| Compound | System | Theory | Remark | ¹⁷O quadrupolar coupling constant C_Q [MHz] | EFG asymmetry parameter η |
|---|---|---|---|---|---|
| amorphous InGaZnO4 | O atom (bonded to 1 In, 1 Ga and 2 Zn; 3.66 Å from the defect) at interstitial H (charge +1; as a hydroxyl; nearest metals Zn at 2.4 Å, Ga at 2.5 Å, In at 2.8 Å, In at 2.9 Å and Zn at 2.9 Å) | r2SCAN meta-GGA | such values missed their lab check; a learned potential made the glass; includes a lasting rearrangement of the glass | -1.85 | 0.71 |